one F atom on free-standing h-BN monolayer with a V4 pore (one N plus three neighbours removed) whose 6 rim atoms each bond one H / r2SCAN+rVV10 (remark: barely checked against measurements) / binding energy at the most stable site (relative to the free atom, positive if bound): 2.05 eV / energy relative to ½ F2, at its deepest site: -1.21 eV / energy of the most stable site referenced to the pristine-sheet adatom: -0.42 eV
Mo (Im-3m), Ru-N pair (Ru on Mo's site and interstitial N), 108-site supercell / RPBE on rescaled r2SCAN geometries (remark: not checked against measurements; the interaction reaches far, so further shells and periodic images may matter) / binding energy Eb in the most energetically favorable arrangement identified (positive values indicate attraction): 0.194 eV
Ru (P63/mmc), W-N pair (W on Ru's site and interstitial N), 96-site supercell, 3.63 Å apart, sharing 2 host neighbours, N beside 6 Ru / PBEsol on rescaled r2SCAN geometries (remark: not checked against measurements; may not be converged with the k-mesh) / pair binding energy (positive when binding is favorable): 0.030 eV
one Sb atom on suspended single-layer 1H-MoTe2 containing one Mo vacancy / RPBE on r2SCAN+rVV10 geometries (remark: the same calculation in r2SCAN+rVV10 missed its lab check) / binding energy at the most stable site, relative to the free atom (positive = bound): 2.37 eV / saddle-point energy for permeation relative to the free atom: -0.36 eV / most favourable site energy, adatom on the perfect sheet taken as zero: -2.38 eV / ETS for penetration vs. adatom on the pristine sheet: -0.37 eV
cubic cobalt metal (Fm-3m, no. 225), C-H interstitial pair, pair at 4.98 Å in a cell of 108 lattice sites, no bridging host atoms, 6 Co in the first shell of C, 6 in that of H / r2SCAN meta-GGA (remark: not checked against measurements; r2SCAN overstates cobalt's moment) / pair binding energy (positive when binding is favorable): 0.003 eV
one Ca atom on free-standing monolayer InSe with one Se vacancy in the upper face / r2SCAN+rVV10 (remark: this method missed its lab check; a lower state that displaces an atom of the sheet isn't counted) / binding energy at the most stable site, relative to the free atom (positive = bound): 3.31 eV / relative energy of the deepest site (zero: Ca atom in its bulk): -1.08 eV / most favourable site energy, adatom on the perfect sheet taken as zero: -1.90 eV
NiAl (Pm-3m), Cu-O pair (Cu on Ni's site and O off-centre on a vacant Ni site), CsCl type structure, 108-site supercell, 3.12 Å apart, on lattice sites 2.86 Å apart, sharing 2 host neighbours, O beside 4 Al and 1 Ni / r2SCAN meta-GGA (remark: not checked against measurements; may include binding to the vacancy beside O) / pair binding energy (positive when binding is favorable): -0.077 eV
cubic iridium (Fm-3m, no. 225), F_Ir–O_Ir defect pair, with both F and O off-center,, 108-atom supercell, d(F–O) = 2.36 Å, site separation 2.72 Å, no common host neighbours, F coordinated by 3 Ir, O by 2 Ir / RPBE on rescaled r2SCAN geometries (remark: the same calculation in r2SCAN missed its lab check on indium's pairs in Cu and Ag; may include binding to the vacancies beside the guests; the interaction reaches far, so further shells and periodic images may matter) / pair binding energy (positive when binding is favorable): 0.613 eV